{"compound": "Nb6GeC3", "space_group": "No. 11", "method": "r2SCAN, for the best-conducting or the mean polarisation", "remark": "above a zero of ε1 at 1.07 eV that is too damped to count", "energy of the first plasmon for the polarisation of highest conductivity or averaged over polarisations [eV]": 21.40}
{"compound": "HfTa3Si2", "space_group": "No. 42", "method": "r2SCAN, for the best-conducting or the mean polarisation", "remark": "above a zero of ε1 at 1.45 eV that is too damped to count", "energy of the first plasmon for the polarisation of highest conductivity or averaged over polarisations [eV]": 20.63}
{"compound": "TmPd2Si", "space_group": "No. 62", "method": "r2SCAN, for the best-conducting or the mean polarisation", "remark": "above a zero of ε1 at 0.80 eV that is too damped to count", "energy of the first plasmon for the polarisation of highest conductivity or averaged over polarisations [eV]": 16.11}
{"compound": "La3PTe2", "space_group": "No. 12", "method": "r2SCAN, for the best-conducting or the mean polarisation", "energy of the first plasmon for the polarisation of highest conductivity or averaged over polarisations [eV]": 1.54}
{"compound": "HfRhSn", "space_group": "No. 190", "method": "r2SCAN, for the best-conducting or the mean polarisation", "remark": "above a zero of ε1 at 0.35 eV that is too damped to count", "energy of the first plasmon for the polarisation of highest conductivity or averaged over polarisations [eV]": 16.52}
{"compound": "Fe3CoAl4", "space_group": "No. 123", "method": "r2SCAN, for the best-conducting or the mean polarisation", "remark": "above a zero of ε1 at 0.53 eV that is too damped to count", "energy of the first plasmon for the polarisation of highest conductivity or averaged over polarisations [eV]": 19.06}
{"compound": "NdAuGa3", "space_group": "I4mm", "system": "wavelength: 300, thickness: 10", "method": "PBEsol, for the best-conducting or the mean polarisation", "remark": "above a zero of ε1 at 0.54 eV that is too damped to count", "energy of the first plasmon for the polarisation of highest conductivity or averaged over polarisations [eV]": 13.20}
{"compound": "Ti4NbIn3", "space_group": "No. 139", "system": "wavelength: 633, thickness: 10", "method": "r2SCAN, for the best-conducting or the mean polarisation", "remark": "above a zero of ε1 at 0.23 eV that is too damped to count", "energy of the first plasmon for the polarisation of highest conductivity or averaged over polarisations [eV]": 14.63}
{"compound": "Pr4AsSe3", "space_group": "No. 139", "method": "r2SCAN+rVV10, for the best-conducting or the mean polarisation", "energy of the first plasmon for the polarisation of highest conductivity or averaged over polarisations [eV]": 2.01}
{"compound": "Y2AuAl", "space_group": "No. 38", "method": "r2SCAN, for the best-conducting or the mean polarisation", "remark": "above a zero of ε1 at 3.38 eV that is too damped to count", "energy of the first plasmon for the polarisation of highest conductivity or averaged over polarisations [eV]": 12.72}
{"compound": "Sn5SbTe4", "space_group": "No. 139", "method": "r2SCAN+rVV10, for the best-conducting or the mean polarisation", "remark": "above a zero of ε1 at 0.38 eV that is too damped to count", "energy of the first plasmon for the polarisation of highest conductivity or averaged over polarisations [eV]": 14.85}
{"compound": "La4Cu3Sb8", "space_group": "No. 121", "method": "r2SCAN, for the best-conducting or the mean polarisation", "remark": "above a zero of ε1 at 1.78 eV that is too damped to count", "energy of the first plasmon for the polarisation of highest conductivity or averaged over polarisations [eV]": 14.68}
{"compound": "Nb2RuB2", "space_group": "No. 128", "method": "r2SCAN, for the best-conducting or the mean polarisation", "remark": "above a zero of ε1 at 1.10 eV that is too damped to count", "energy of the first plasmon for the polarisation of highest conductivity or averaged over polarisations [eV]": 23.57}
{"compound": "Fe4Ni3", "space_group": "No. 2", "method": "r2SCAN, for the best-conducting or the mean polarisation", "energy of the first plasmon for the polarisation of highest conductivity or averaged over polarisations [eV]": 11.97}
{"compound": "Pt2Bi3Sb", "space_group": "No. 4", "method": "r2SCAN, for the best-conducting or the mean polarisation", "remark": "above a zero of ε1 at 0.32 eV that is too damped to count", "energy of the first plasmon for the polarisation of highest conductivity or averaged over polarisations [eV]": 14.83}
{"compound": "AsTe", "space_group": "No. 225", "method": "r2SCAN+rVV10, for the best-conducting or the mean polarisation", "energy of the first plasmon for the polarisation of highest conductivity or averaged over polarisations [eV]": 5.93}
{"compound": "Ac5GeTe4", "space_group": "No. 87", "method": "r2SCAN+rVV10, for the best-conducting or the mean polarisation", "energy of the first plasmon for the polarisation of highest conductivity or averaged over polarisations [eV]": 1.38}
{"compound": "Ge2Te3", "space_group": "P-31m", "method": "r2SCAN, for the best-conducting or the mean polarisation", "remark": "above a zero of ε1 at 0.71 eV that is too damped to count", "energy of the first plasmon for the polarisation of highest conductivity or averaged over polarisations [eV]": 16.92}
{"compound": "Sc3Ti2N4", "space_group": "No. 164", "method": "r2SCAN, for the best-conducting or the mean polarisation", "remark": "above a zero of ε1 at 0.54 eV that is too damped to count", "energy of the first plasmon for the polarisation of highest conductivity or averaged over polarisations [eV]": 2.46}
{"compound": "Ca2Rh12Sb7", "space_group": "No. 174", "method": "r2SCAN, for the best-conducting or the mean polarisation", "remark": "above a zero of ε1 at 0.30 eV that is too damped to count", "energy of the first plasmon for the polarisation of highest conductivity or averaged over polarisations [eV]": 16.05}
{"compound": "Ir3Se8", "space_group": "No. 148", "method": "r2SCAN, for the best-conducting or the mean polarisation", "remark": "above a zero of ε1 at 0.59 eV that is too damped to count", "energy of the first plasmon for the polarisation of highest conductivity or averaged over polarisations [eV]": 22.22}
{"compound": "La4TaN5", "space_group": "I4", "method": "r2SCAN, for the best-conducting or the mean polarisation", "energy of the first plasmon for the polarisation of highest conductivity or averaged over polarisations [eV]": 1.58}
{"compound": "CaMgAl", "space_group": "No. 63", "method": "r2SCAN, for the best-conducting or the mean polarisation", "energy of the first plasmon for the polarisation of highest conductivity or averaged over polarisations [eV]": 11.52}
{"compound": "CaUPt2Ge2", "space_group": "No. 31", "system": "wavelength: 633, thickness: 10", "method": "r2SCAN, for the best-conducting or the mean polarisation", "remark": "above a zero of ε1 at 0.74 eV that is too damped to count", "energy of the first plasmon for the polarisation of highest conductivity or averaged over polarisations [eV]": 15.93}
{"compound": "TmTaOs2", "space_group": "No. 123", "method": "r2SCAN, for the best-conducting or the mean polarisation", "remark": "above a zero of ε1 at 0.75 eV that is too damped to count", "energy of the first plasmon for the polarisation of highest conductivity or averaged over polarisations [eV]": 15.59}
{"compound": "Ti5O2", "space_group": "C2/m", "method": "r2SCAN+rVV10, for the best-conducting or the mean polarisation", "remark": "above a zero of ε1 at 3.13 eV that is too damped to count", "energy of the first plasmon for the polarisation of highest conductivity or averaged over polarisations [eV]": 17.52}
{"compound": "La4Ge2Bi", "space_group": "I-42d", "method": "r2SCAN, for the best-conducting or the mean polarisation", "remark": "above a zero of ε1 at 0.52 eV that is too damped to count", "energy of the first plasmon for the polarisation of highest conductivity or averaged over polarisations [eV]": 12.88}
{"compound": "LaZnSn", "space_group": "P63/mmc", "method": "r2SCAN, for the best-conducting or the mean polarisation", "remark": "above a zero of ε1 at 0.29 eV that is too damped to count", "energy of the first plasmon for the polarisation of highest conductivity or averaged over polarisations [eV]": 12.68}
{"compound": "SrPtSn3", "space_group": "No. 107", "system": "wavelength: 827, thickness: 10", "method": "r2SCAN, for the best-conducting or the mean polarisation", "remark": "above a zero of ε1 at 1.79 eV that is too damped to count", "energy of the first plasmon for the polarisation of highest conductivity or averaged over polarisations [eV]": 12.31}
{"compound": "U2PtC2", "space_group": "I4/mmm", "method": "r2SCAN, for the best-conducting or the mean polarisation", "remark": "above a zero of ε1 at 1.41 eV that is too damped to count", "energy of the first plasmon for the polarisation of highest conductivity or averaged over polarisations [eV]": 16.76}
{"compound": "SnTe2", "space_group": "No. 164", "method": "r2SCAN, for the best-conducting or the mean polarisation", "remark": "above a zero of ε1 at 0.84 eV that is too damped to count", "energy of the first plasmon for the polarisation of highest conductivity or averaged over polarisations [eV]": 5.97}
{"compound": "Lu2AuHg", "space_group": "No. 225", "method": "r2SCAN, for the best-conducting or the mean polarisation", "remark": "above a zero of ε1 at 1.79 eV that is too damped to count", "energy of the first plasmon for the polarisation of highest conductivity or averaged over polarisations [eV]": 12.04}